Formula; Symmetry; Functional; Result
ZrPdAs; Pnma; r²SCAN; "charge-current spin polarization P_j (majority spin positive) 0.0 %; smallest principal value of the plasma frequency tensor 2.04 eV; intraband plasma frequency maximised over crystal directions 2.69 eV; resistivity–mean free path product 25.5 10⁻¹⁶ Ω m²; resistivity × electron MFP, best axis 20.5 10⁻¹⁶ Ω m²; ρλ along the worst axis 35.5 10⁻¹⁶ Ω m²"
LuNiIrB; P3212; r²SCAN; "charge-current spin polarization P_j (majority spin positive) 0.0 %; smallest principal value of the plasma frequency tensor 1.64 eV; intraband plasma frequency maximised over crystal directions 2.60 eV; resistivity–mean free path product 31.4 10⁻¹⁶ Ω m²; resistivity × electron MFP, best axis 18.4 10⁻¹⁶ Ω m²; ρλ along the worst axis 48.5 10⁻¹⁶ Ω m²"
RhMgH2; P4/mmm, no. 123; r2SCAN+rVV10; "charge-current spin polarization P_j (majority spin positive) 0.0 %; root-mean-square band velocity at E_F 9.83 10⁵ m/s; smallest principal value of the plasma frequency tensor 3.49 eV; resistivity–mean free path product 13.0 10⁻¹⁶ Ω m²; resistivity × electron MFP, best axis 9.9 10⁻¹⁶ Ω m²; ρλ along the worst axis 34.0 10⁻¹⁶ Ω m²"
Pd2K5As2; Cmcm, no. 63; r²SCAN; "charge-current spin polarization P_j (majority spin positive) 0.0 %; plasma frequency anisotropy ω_p,max/ω_p,mid 3.2"
Pt2NiFe; P4/mmm, no. 123; r²SCAN; "charge-current spin polarization P_j (majority spin positive) 56 %; smallest principal value of the plasma frequency tensor 6.23 eV; intraband plasma frequency maximised over crystal directions 6.27 eV; resistivity–mean free path product 9.8 10⁻¹⁶ Ω m²; resistivity × electron MFP, best axis 9.8 10⁻¹⁶ Ω m²; ρλ along the worst axis 9.9 10⁻¹⁶ Ω m²"
InPdCa; Pnma, no. 62; r²SCAN; "charge-current spin polarization P_j (majority spin positive) 0.0 %; plasma energy ratio max(ħω_p)/min(ħω_p) 1.41"
AlY2; Pnma, no. 62; r²SCAN; "charge-current spin polarization P_j (majority spin positive) 0.0 %; smallest principal value of the plasma frequency tensor 2.09 eV; intraband plasma frequency maximised over crystal directions 2.55 eV; resistivity–mean free path product 25.5 10⁻¹⁶ Ω m²; resistivity × electron MFP, best axis 22.1 10⁻¹⁶ Ω m²; ρλ along the worst axis 31.9 10⁻¹⁶ Ω m²"
Zr5Sb4; P6_3/mcm, no. 193; r2SCAN+rVV10; "charge-current spin polarization P_j (majority spin positive) 0.0 %; root-mean-square band velocity at E_F 3.20 10⁵ m/s; smallest principal value of the plasma frequency tensor 2.50 eV; resistivity–mean free path product 19.5 10⁻¹⁶ Ω m²; resistivity × electron MFP, best axis 13.0 10⁻¹⁶ Ω m²; ρλ along the worst axis 26.0 10⁻¹⁶ Ω m²"
CoYB2; Pnma, no. 62; r²SCAN; "charge-current spin polarization P_j (majority spin positive) 0.0 %; smallest principal value of the plasma frequency tensor 1.31 eV; intraband plasma frequency maximised over crystal directions 1.47 eV; resistivity–mean free path product 54.3 10⁻¹⁶ Ω m²; resistivity × electron MFP, best axis 48.8 10⁻¹⁶ Ω m²; ρλ along the worst axis 58.3 10⁻¹⁶ Ω m²"
GaCuTa; Cmcm, no. 63; r²SCAN; "charge-current spin polarization P_j (majority spin positive) 0.0 %; smallest principal value of the plasma frequency tensor 2.16 eV; intraband plasma frequency maximised over crystal directions 3.04 eV; resistivity–mean free path product 27.9 10⁻¹⁶ Ω m²; resistivity × electron MFP, best axis 20.2 10⁻¹⁶ Ω m²; ρλ along the worst axis 36.2 10⁻¹⁶ Ω m²"
Zr5Cu3Te12; P-3m1, no. 164; r²SCAN; "charge-current spin polarization P_j (majority spin positive) 0.0 %; smallest principal value of the plasma frequency tensor 0.08 eV; intraband plasma frequency maximised over crystal directions 2.01 eV; resistivity–mean free path product 74.6 10⁻¹⁶ Ω m²; resistivity × electron MFP, best axis 49.8 10⁻¹⁶ Ω m²; root-mean-square band velocity at E_F 3.56 10⁵ m/s"
RuLuB2; Pnma, no. 62; r²SCAN; "charge-current spin polarization P_j (majority spin positive) 0.0 %; smallest principal value of the plasma frequency tensor 2.00 eV; intraband plasma frequency maximised over crystal directions 2.21 eV; resistivity–mean free path product 22.3 10⁻¹⁶ Ω m²; resistivity × electron MFP, best axis 20.2 10⁻¹⁶ Ω m²; ρλ along the worst axis 24.0 10⁻¹⁶ Ω m²"
GaAu2Li; Fm-3m, no. 225; r²SCAN; "charge-current spin polarization P_j (majority spin positive) 0.0 %; smallest principal value of the plasma frequency tensor 8.42 eV; intraband plasma frequency maximised over crystal directions 8.42 eV; resistivity–mean free path product 9.0 10⁻¹⁶ Ω m²; resistivity × electron MFP, best axis 9.0 10⁻¹⁶ Ω m²; ρλ along the worst axis 9.0 10⁻¹⁶ Ω m²"
PaCaP2; Fd-3m, no. 227; r²SCAN; "charge-current spin polarization P_j (majority spin positive) -47 %; smallest principal value of the plasma frequency tensor 2.06 eV; intraband plasma frequency maximised over crystal directions 2.06 eV; resistivity–mean free path product 33.3 10⁻¹⁶ Ω m²; resistivity × electron MFP, best axis 33.3 10⁻¹⁶ Ω m²; ρλ along the worst axis 33.3 10⁻¹⁶ Ω m²"
RhLaGe; Pnma, no. 62; r²SCAN; charge-current spin polarization P_j (majority spin positive) 0.0 %
Y2C2BrF; C2/m, no. 12; r2SCAN+rVV10; "charge-current spin polarization P_j (majority spin positive) 0.0 %; root-mean-square band velocity at E_F 7.12 10⁵ m/s; smallest principal value of the plasma frequency tensor 0.31 eV; resistivity–mean free path product 23.5 10⁻¹⁶ Ω m²; resistivity × electron MFP, best axis 11.3 10⁻¹⁶ Ω m²; intraband plasma frequency maximised over crystal directions 5.89 eV"